Q: What does optB88-vdW give for B6Sb [R-3m]?
A: The computed band gap is 2.23 eV.

Q: What does r2SCAN+SOC give for SrPd2AsP3 [Imm2] ((010) biaxial strain, ε = +1.6%)?
A: The density of states within about 0.2 eV of the Fermi level is 0.204 states/eV per atom, the energy relative to the unstrained cell is 5.475 meV/atom and the mean in-plane stress, positive in tension is 2.564 GPa.

Q: What does SevenNet-l3i5 (machine-learned potential) give for ordered Al0.5Ga0.5Br3 [Fm-3m]?
A: The formation energy is -0.76 eV/atom.

Task: estimate the GW (G0W0@PBE) result for C22H8S6 [P-1].
Answer: computed smallest direct gap 1.992 eV